crystal, theory, E(first peak) − E(first inflection) [eV]
BC8 silicon, r2SCAN, 2.50